First-principles data

melt-quenched amorphous InGaZnO4 (quench rate 3 K/ps), O atom (bonded to 1 In and 3 Zn; 3.18 Å from the defect) at interstitial H (charge +1; as a hydroxyl; nearest metals Zn at 2.3 Å, Zn at 2.4 Å, Zn at 2.5 Å, Ga at 2.6 Å and In at 2.9 Å) by r2SCAN (remark: not checked against measurements; a learned potential made the glass; includes a lasting rearrangement of the glass; without the cell's charged background, about 0.2 eV higher per unit of positive charge; with the core hole its sign may differ) → initial-state O 1s binding-energy shift (relative to its element's mean in the defect-free film) -0.19 eV, initial-state O 1s binding-energy shift (relative to the same atom without the defect) 0.10 eV
amorphous oxide with a metal composition of In:Ga:Zn = 3:2:1, O atom (bonded to 3 In; 3.79 Å from the defect) at an O vacancy (charge 0; the missing O was bonded to 3 In and 1 Ga; nearest metals Ga at 1.6 Å, In at 2.0 Å, In at 2.6 Å, In at 2.6 Å and In at 3.6 Å) by r2SCAN (remark: not checked against measurements; a learned potential made the glass; with the core hole its sign may differ) → initial-state O 1s binding-energy shift (relative to its element's mean in the defect-free film) -0.10 eV, initial-state O 1s binding-energy shift (relative to the same atom without the defect) -0.02 eV
a-GaZnO (Ga:Zn = 1:5), O atom (neighbours Zn at 1.95 Å (which has 4 O), Zn at 1.97 Å (4 O), Zn at 2.00 Å (4 O), Zn at 2.14 Å (4 O)), sample 5, generated by quenching, no defect introduced by r2SCAN (remark: not checked against measurements; a learned potential made the glass) → initial-state O 1s binding-energy shift (relative to its element's mean in the defect-free film) 0.03 eV
amorphous In-Zn oxide (In:Zn = 2:1), O atom (bonded to 2 In and 2 Zn; 3.45 Å from the defect) at an O vacancy (charge 0; the missing O was bonded to 4 In; nearest metals In at 1.4 Å, In at 2.0 Å, In at 2.4 Å, In at 2.8 Å and Zn at 3.7 Å) by r2SCAN (remark: not checked against measurements; a learned potential made the glass; with the core hole its sign may differ) → initial-state O 1s binding-energy shift (relative to its element's mean in the defect-free film) 0.56 eV, initial-state O 1s binding-energy shift (relative to the same atom without the defect) -0.07 eV
amorphous oxide with a metal composition of In:Ga:Zn = 5:1:3, O atom (bonded to 2 In and 2 Zn; 3.16 Å from the defect) at interstitial H (charge -1; as a hydroxyl; nearest metals In at 2.3 Å, Zn at 2.5 Å, In at 2.5 Å, In at 2.7 Å and Zn at 3.0 Å) by r2SCAN (remark: not checked against measurements; a learned potential made the glass; metals trap two of the electrons, and in HSE06 such forms are almost never as stable as charge +1; includes a lasting rearrangement of the glass; without the cell's charged background, about 0.2 eV higher per unit of positive charge; with the core hole its sign may differ) → initial-state O 1s binding-energy shift (relative to its element's mean in the defect-free film) 0.22 eV, initial-state O 1s binding-energy shift (relative to the same atom without the defect) 0.14 eV
amorphous In-Ga-Zn oxide (In:Ga:Zn = 1:1:2), O atom (bonded to 1 In and 3 Zn; 3.99 Å from the defect) at interstitial H (charge -1; as a hydroxyl; nearest metals Zn at 2.4 Å, Zn at 2.4 Å, Zn at 2.5 Å, Zn at 2.8 Å and In at 2.9 Å) by r2SCAN (remark: not checked against measurements; a learned potential made the glass; it may ionize in a larger cell; metals trap two of the electrons, and in HSE06 such forms are almost never as stable as charge +1; includes a lasting rearrangement of the glass; without the cell's charged background, about 0.2 eV higher per unit of positive charge; with the core hole its sign may differ) → initial-state O 1s binding-energy shift (relative to its element's mean in the defect-free film) 0.29 eV, initial-state O 1s binding-energy shift (relative to the same atom without the defect) 0.37 eV
amorphous oxide with a metal composition of In:Ga:Zn = 2:3:1, O atom (bonded to 3 Ga; 3.13 Å from the defect) at an O vacancy (charge 0; the missing O was bonded to 1 In, 2 Ga and 1 Zn; nearest metals In at 1.6 Å, Ga at 1.7 Å, Ga at 2.3 Å, Zn at 2.8 Å and Ga at 3.4 Å) by r2SCAN (remark: not checked against measurements; a learned potential made the glass; with the core hole its sign may differ) → initial-state O 1s binding-energy shift (relative to its element's mean in the defect-free film) 1.04 eV, initial-state O 1s binding-energy shift (relative to the same atom without the defect) 0.22 eV
amorphous oxide with a metal composition of In:Ga:Zn = 5:1:6, O atom (bonded to 1 In, 1 Ga and 2 Zn; 3.38 Å from the defect) at an O vacancy (charge +2; the missing O was bonded to 4 Zn; nearest metals Zn at 2.0 Å, Zn at 2.1 Å, Zn at 2.1 Å, Zn at 2.3 Å and Ga at 3.3 Å) by r2SCAN (remark: not checked against measurements; a learned potential made the glass; without the cell's charged background, about 0.2 eV higher per unit of positive charge; with the core hole its sign may differ) → initial-state O 1s binding-energy shift (relative to its element's mean in the defect-free film) -0.31 eV, initial-state O 1s binding-energy shift (relative to the same atom without the defect) -0.18 eV
a-GaZnO (Ga:Zn = 1:2), O atom (neighbours Ga at 1.89 Å (which has 4 O), Zn at 1.99 Å (4 O), Zn at 2.00 Å (4 O), Zn at 2.05 Å (4 O); 3.89 Å from the defect) at an O vacancy holding one H (charge +1; as H on metal; the missing O was bonded to 1 Ga and 3 Zn; nearest metals Ga at 1.8 Å, Zn at 2.3 Å, Zn at 2.4 Å, Zn at 2.5 Å and Zn at 3.6 Å) by r2SCAN (remark: not checked against measurements; a learned potential made the glass; without the cell's charged background, about 0.2 eV higher per unit of positive charge; with the core hole its sign may differ) → initial-state O 1s binding-energy shift (relative to its element's mean in the defect-free film) 0.04 eV, initial-state O 1s binding-energy shift (relative to the same atom without the defect) -0.39 eV
a-InGaO (In:Ga = 2:1), O atom (neighbours Ga at 1.88 Å (which has 4 O), In at 2.10 Å (5 O), In at 2.12 Å (5 O); 3.07 Å from the defect) at an O vacancy holding one H (charge -1; as H on metal; the missing O was bonded to 2 In and 1 Ga; nearest metals Ga at 1.9 Å, In at 2.2 Å, In at 2.3 Å, In at 3.0 Å and In at 3.6 Å) by r2SCAN (remark: not checked against measurements; a learned potential made the glass; it may ionize in a larger cell; metals trap two of the electrons, and in HSE06 such forms are almost never as stable as charge +1; includes a lasting rearrangement of the glass; without the cell's charged background, about 0.2 eV higher per unit of positive charge; with the core hole its sign may differ) → initial-state O 1s binding-energy shift (relative to its element's mean in the defect-free film) 0.12 eV, initial-state O 1s binding-energy shift (relative to the same atom without the defect) -0.47 eV
amorphous oxide with a metal composition of In:Ga:Zn = 1:1:4, O atom (neighbours Zn at 1.96 Å (which has 4 O), Zn at 2.00 Å (4 O), In at 2.13 Å (5 O), In at 2.19 Å (5 O)), sample 5, generated by quenching, no defect introduced by r2SCAN (remark: not checked against measurements; a learned potential made the glass) → initial-state O 1s binding-energy shift (relative to its element's mean in the defect-free film) -0.14 eV
amorphous Ga2O3, O atom (bonded to 3 Ga; to 4 Ga without the defect; 3.91 Å from the defect) at an O vacancy with one H 2.4 Å away (charge -1; as H on metal; the missing O was bonded to 4 Ga; the metals nearest to the vacant site are Ga at 1.2 Å, Ga at 1.5 Å, Ga at 3.2 Å, Ga at 3.4 Å and Ga at 3.4 Å) by r2SCAN (remark: not checked against measurements; a learned potential made the glass; metals trap two of the electrons; without the cell's charged background, about 0.2 eV higher per unit of positive charge; with the core hole its sign may differ) → initial-state O 1s binding-energy shift (relative to its element's mean in the defect-free film) 0.06 eV, initial-state O 1s binding-energy shift (relative to the same atom without the defect) -0.25 eV
a-GaZnO (Ga:Zn = 2:1), O atom (bonded to 2 Ga and 1 Zn; 3.30 Å from the defect) at interstitial H (charge -1; as a hydroxyl; nearest metals Ga at 2.4 Å, Zn at 2.7 Å, Ga at 2.8 Å, Ga at 3.0 Å and Ga at 3.0 Å) by r2SCAN (remark: not checked against measurements; a learned potential made the glass; metals trap two of the electrons; without the cell's charged background, about 0.2 eV higher per unit of positive charge; with the core hole its sign may differ) → initial-state O 1s binding-energy shift (relative to its element's mean in the defect-free film) -0.16 eV, initial-state O 1s binding-energy shift (relative to the same atom without the defect) 0.01 eV
a-InGaO (In:Ga = 1:5), O atom (bonded to 1 In and 2 Ga; 2.66 Å from the defect) at an O vacancy holding one H (charge +1; as H on metal; the missing O was bonded to 3 Ga; nearest metals Ga at 1.9 Å, Ga at 2.2 Å, Ga at 2.5 Å, Ga at 3.4 Å and Ga at 3.4 Å) by r2SCAN (remark: not checked against measurements; a learned potential made the glass; includes a lasting rearrangement of the glass; without the cell's charged background, about 0.2 eV higher per unit of positive charge; with the core hole its sign may differ) → initial-state O 1s binding-energy shift (relative to its element's mean in the defect-free film) 0.34 eV, initial-state O 1s binding-energy shift (relative to the same atom without the defect) 0.06 eV
amorphous In-Ga-Zn oxide (In:Ga:Zn = 2:1:2), O atom (bonded to 2 In and 2 Zn; 3.15 Å from the defect) at an O vacancy with one H 2.1 Å away (charge -1; as H on metal; the missing O was bonded to 3 In and 1 Zn; the metals nearest to the vacant site are Zn at 1.7 Å, In at 1.7 Å, In at 2.1 Å, In at 2.6 Å and Zn at 3.6 Å) by r2SCAN (remark: not checked against measurements; a learned potential made the glass; it may ionize in a larger cell; metals trap two of the electrons, and in HSE06 such forms are almost never as stable as charge +1; without the cell's charged background, about 0.2 eV higher per unit of positive charge; with the core hole its sign may differ) → initial-state O 1s binding-energy shift (relative to its element's mean in the defect-free film) 0.03 eV, initial-state O 1s binding-energy shift (relative to the same atom without the defect) -0.04 eV
a-InZnO (In:Zn = 1:5), O atom (bonded to 4 Zn; 3.37 Å from the defect) at an O vacancy (charge 0; the missing O was bonded to 4 Zn; nearest metals Zn at 1.7 Å, Zn at 1.7 Å, Zn at 1.8 Å, Zn at 2.4 Å and Zn at 3.2 Å) by r2SCAN (remark: not checked against measurements; a learned potential made the glass; with the core hole its sign may differ) → initial-state O 1s binding-energy shift (relative to its element's mean in the defect-free film) 0.35 eV, initial-state O 1s binding-energy shift (relative to the same atom without the defect) 0.08 eV
In2O3 (amorphous), O atom (bonded to 4 In; 3.01 Å from the defect) (the lower in shift of 2 such) at an O vacancy holding one H (charge +1; as H on metal; the missing O was bonded to 4 In; nearest metals In at 2.3 Å, In at 2.4 Å, In at 2.5 Å, In at 2.5 Å and In at 3.0 Å) by r2SCAN (remark: not checked against measurements; a learned potential made the glass; without the cell's charged background, about 0.2 eV higher per unit of positive charge; with the core hole its sign may differ) → initial-state O 1s binding-energy shift (relative to its element's mean in the defect-free film) -0.06 eV, initial-state O 1s binding-energy shift (relative to the same atom without the defect) 0.13 eV
amorphous oxide with a metal composition of In:Ga:Zn = 1:2:1, O atom (bonded to 2 In, 1 Ga and 1 Zn; to 1 In, 1 Ga and 1 Zn without the defect; 3.95 Å from the defect) at an O vacancy (charge +2; the missing O was bonded to 1 In, 1 Ga and 1 Zn; nearest metals Ga at 1.9 Å, Zn at 2.1 Å, In at 3.0 Å, In at 3.1 Å and In at 3.4 Å) by r2SCAN (remark: not checked against measurements; a learned potential made the glass; the structure isn't a minimum in HSE06; includes a lasting rearrangement of the glass; without the cell's charged background, about 0.2 eV higher per unit of positive charge; with the core hole its sign may differ) → initial-state O 1s binding-energy shift (relative to its element's mean in the defect-free film) 0.45 eV, initial-state O 1s binding-energy shift (relative to the same atom without the defect) 0.81 eV
a-GaZnO (Ga:Zn = 5:1), O atom (bonded to 3 Ga; 2.72 Å from the defect) at an O vacancy holding one H (charge +1; as H on metal; the missing O was bonded to 2 Ga and 1 Zn; nearest metals Ga at 1.6 Å, Zn at 2.3 Å, Ga at 2.8 Å, Ga at 2.8 Å and Ga at 3.2 Å) by r2SCAN (remark: not checked against measurements; a learned potential made the glass; without the cell's charged background, about 0.2 eV higher per unit of positive charge; with the core hole its sign may differ) → initial-state O 1s binding-energy shift (relative to its element's mean in the defect-free film) -0.26 eV, initial-state O 1s binding-energy shift (relative to the same atom without the defect) 0.05 eV
amorphous Ga-Zn oxide (Ga:Zn = 1:1), O atom (bonded to 4 Zn; 3.75 Å from the defect) at an O vacancy (charge 0; the missing O was bonded to 3 Ga; nearest metals Ga at 1.5 Å, Ga at 1.9 Å, Ga at 2.1 Å, Zn at 3.2 Å and Zn at 3.6 Å) by r2SCAN (remark: not checked against measurements; a learned potential made the glass; includes a lasting rearrangement of the glass; with the core hole its sign may differ) → initial-state O 1s binding-energy shift (relative to its element's mean in the defect-free film) -0.17 eV, initial-state O 1s binding-energy shift (relative to the same atom without the defect) -0.03 eV
amorphous In-Ga oxide (In:Ga = 1:2), O atom (bonded to 3 In and 1 Ga; 3.77 Å from the defect) at interstitial H (charge +1; as a hydroxyl; nearest metals Ga at 2.5 Å, Ga at 2.6 Å, Ga at 2.8 Å, Ga at 2.9 Å and In at 3.1 Å) by r2SCAN (remark: not checked against measurements; a learned potential made the glass; includes a lasting rearrangement of the glass; without the cell's charged background, about 0.2 eV higher per unit of positive charge; with the core hole its sign may differ) → initial-state O 1s binding-energy shift (relative to its element's mean in the defect-free film) 0.29 eV, initial-state O 1s binding-energy shift (relative to the same atom without the defect) 0.17 eV
amorphous In-Ga-Zn oxide (In:Ga:Zn = 10:1:1), O atom (bonded to 4 In; 2.83 Å from the defect) at an O vacancy holding one H (charge -1; as H on metal; the missing O was bonded to 3 In and 1 Ga; nearest metals In at 1.8 Å, Ga at 1.9 Å, In at 2.4 Å, In at 2.8 Å and In at 3.4 Å) by r2SCAN (remark: not checked against measurements; a learned potential made the glass; it may ionize in a larger cell; metals trap two of the electrons, and in HSE06 such forms are almost never as stable as charge +1; without the cell's charged background, about 0.2 eV higher per unit of positive charge; with the core hole its sign may differ) → initial-state O 1s binding-energy shift (relative to its element's mean in the defect-free film) 0.22 eV, initial-state O 1s binding-energy shift (relative to the same atom without the defect) -0.03 eV
a-InZnO (In:Zn = 1:3), O atom (bonded to 1 In and 3 Zn; 3.27 Å from the defect) at interstitial H (charge +1; as a hydroxyl; nearest metals Zn at 2.3 Å, Zn at 2.4 Å, In at 2.7 Å, Zn at 2.9 Å and Zn at 3.2 Å) by r2SCAN (remark: not checked against measurements; a learned potential made the glass; includes a lasting rearrangement of the glass; without the cell's charged background, about 0.2 eV higher per unit of positive charge; with the core hole its sign may differ) → initial-state O 1s binding-energy shift (relative to its element's mean in the defect-free film) -0.22 eV, initial-state O 1s binding-energy shift (relative to the same atom without the defect) -0.03 eV
amorphous In-Ga-Zn oxide (In:Ga:Zn = 2:1:3), O atom (bonded to 2 Ga and 1 Zn; 3.13 Å from the defect) at an O vacancy holding one H (charge +1; as H on metal; the missing O was bonded to 3 In; nearest metals In at 2.1 Å, In at 2.2 Å, In at 2.6 Å, Ga at 2.7 Å and Ga at 3.2 Å) by r2SCAN (remark: not checked against measurements; a learned potential made the glass; without the cell's charged background, about 0.2 eV higher per unit of positive charge; with the core hole its sign may differ) → initial-state O 1s binding-energy shift (relative to its element's mean in the defect-free film) -0.45 eV, initial-state O 1s binding-energy shift (relative to the same atom without the defect) 0.11 eV
amorphous oxide with a metal composition of In:Ga:Zn = 4:1:1, O atom (bonded to 4 In; 2.99 Å from the defect) at interstitial H (charge +1; as a hydroxyl; nearest metals Ga at 2.6 Å, In at 2.6 Å, In at 2.8 Å, In at 3.0 Å and In at 3.3 Å) by r2SCAN (remark: not checked against measurements; a learned potential made the glass; the structure isn't a minimum in HSE06; includes a lasting rearrangement of the glass; without the cell's charged background, about 0.2 eV higher per unit of positive charge; with the core hole its sign may differ) → initial-state O 1s binding-energy shift (relative to its element's mean in the defect-free film) -0.07 eV, initial-state O 1s binding-energy shift (relative to the same atom without the defect) 0.20 eV
amorphous oxide with a metal composition of In:Ga:Zn = 3:1:1, O atom (bonded to 2 In and 1 Zn; 2.31 Å from the defect) at an O vacancy holding one H (charge +1; as H on metal; the missing O was bonded to 2 In and 2 Zn; nearest metals Zn at 1.5 Å, In at 2.2 Å, In at 2.3 Å, Zn at 2.3 Å and Zn at 3.4 Å) by r2SCAN (remark: not checked against measurements; a learned potential made the glass; without the cell's charged background, about 0.2 eV higher per unit of positive charge; with the core hole its sign may differ) → initial-state O 1s binding-energy shift (relative to its element's mean in the defect-free film) 0.19 eV, initial-state O 1s binding-energy shift (relative to the same atom without the defect) 0.27 eV
a-InZnO (In:Zn = 1:2), O atom (bonded to 2 In and 2 Zn; to 3 In and 1 Zn without the defect; 2.52 Å from the defect) at interstitial H (charge +1; as a hydroxyl; nearest metals Zn at 2.3 Å, Zn at 2.4 Å, In at 2.5 Å, Zn at 2.5 Å and Zn at 2.6 Å) by r2SCAN (remark: not checked against measurements; a learned potential made the glass; without the cell's charged background, about 0.2 eV higher per unit of positive charge; with the core hole its sign may differ) → initial-state O 1s binding-energy shift (relative to its element's mean in the defect-free film) -0.61 eV, initial-state O 1s binding-energy shift (relative to the same atom without the defect) -0.10 eV
a-InZnO (In:Zn = 5:1), O atom (bonded to 3 In; 3.26 Å from the defect) at an O vacancy holding one H (charge +1; as H on metal; the missing O was bonded to 3 In; nearest metals In at 2.1 Å, In at 2.3 Å, In at 2.4 Å, Zn at 3.1 Å and In at 3.8 Å) by r2SCAN (remark: not checked against measurements; a learned potential made the glass; without the cell's charged background, about 0.2 eV higher per unit of positive charge; with the core hole its sign may differ) → initial-state O 1s binding-energy shift (relative to its element's mean in the defect-free film) -0.33 eV, initial-state O 1s binding-energy shift (relative to the same atom without the defect) 0.20 eV
amorphous oxide with a metal composition of In:Ga:Zn = 1:3:2, O atom (bonded to 1 In, 1 Ga and 1 Zn; 2.73 Å from the defect) at an O vacancy with one H 2.1 Å away (charge -1; as H on metal; the missing O was bonded to 1 In, 1 Ga and 1 Zn; the metals nearest to the vacant site are Zn at 1.5 Å, Ga at 1.6 Å, In at 2.4 Å, Ga at 3.1 Å and Zn at 3.3 Å) by r2SCAN (remark: not checked against measurements; a learned potential made the glass; the structure isn't a minimum in HSE06; metals trap two of the electrons, and in HSE06 such forms are almost never as stable as charge +1; without the cell's charged background, about 0.2 eV higher per unit of positive charge; with the core hole its sign may differ) → initial-state O 1s binding-energy shift (relative to its element's mean in the defect-free film) -0.07 eV, initial-state O 1s binding-energy shift (relative to the same atom without the defect) 0.01 eV
amorphous oxide with a metal composition of In:Ga:Zn = 1:3:6, O atom (bonded to 2 Ga and 1 Zn; to 2 Ga and 2 Zn without the defect; 2.92 Å from the defect) at an O vacancy with one H 3.7 Å away (charge -1; as H on metal; the missing O was bonded to 1 Ga and 3 Zn; the metals nearest to the vacant site are Ga at 1.3 Å, Ga at 1.7 Å, Zn at 2.3 Å, Zn at 3.3 Å and Zn at 3.4 Å) by r2SCAN (remark: not checked against measurements; a learned potential made the glass; metals trap two of the electrons, and in HSE06 such forms are almost never as stable as charge +1; without the cell's charged background, about 0.2 eV higher per unit of positive charge; with the core hole its sign may differ) → initial-state O 1s binding-energy shift (relative to its element's mean in the defect-free film) 0.14 eV, initial-state O 1s binding-energy shift (relative to the same atom without the defect) -0.34 eV
amorphous In-Ga-Zn oxide (In:Ga:Zn = 4:2:3), O atom (bonded to 1 In, 1 Ga and 2 Zn; 3.97 Å from the defect) at interstitial H (charge +1; as a hydroxyl; nearest metals In at 2.6 Å, In at 2.7 Å, In at 2.8 Å, In at 2.9 Å and Ga at 3.1 Å) by r2SCAN (remark: not checked against measurements; a learned potential made the glass; without the cell's charged background, about 0.2 eV higher per unit of positive charge; with the core hole its sign may differ) → initial-state O 1s binding-energy shift (relative to its element's mean in the defect-free film) 0.51 eV, initial-state O 1s binding-energy shift (relative to the same atom without the defect) 0.04 eV